Calculated properties

HSE06 run on tetragonal HfZrV2Si2 (#107), on the lattice of HfZrNb2Si2 finished: calculated band-gap energy = 0.00 eV
DD-RSH-CAM run on RbMgH3 (R-3m) finished: calculated band-gap energy = 5.20 eV